crystal  symmetry  system  functional  remark  result
Se6TaTiZr  R3, No. 146  nanosheet, 2 monolayers  r2SCAN+D3(BJ)  -  cleaving energy 0.44 J m⁻²
ordered Ga0.7Al0.3  C2/m, No. 12  -  PET-OMAD-S (machine-learned potential)  doubtful: it relaxed to a cell whose proportions differ from the given one's by over 8%  isotropic shear modulus μ (Hill approximation) 6.30 GPa; aggregate Young's modulus Y (VRH) 18.26 GPa; Voigt-Reuss-Hill Poisson ratio ν_VRH 0.450; polycrystalline longitudinal elastic wave velocity v_l 3.534 km/s; transverse acoustic velocity v_T in polycrystalline form 1.066 km/s; Θ_D (elastic) 140.5 K
Rb2K4SbBi  P-6m2  -  DFT-r2SCAN  -  calculated widest DOS gap near the Fermi level E_F 0.415 eV; calculated occupied-unoccupied gap 0.415 eV
Sn2Zn  Fm-3m, No. 225  point defect Hg_Zn, 1/8 substitution  DFT-r2SCAN  -  unit-cell edge length a 6.729 Å; mean dopant-site bond length (CN = 8) 3.017 Å; per-atom volume change ΔV/V_0 1.942 %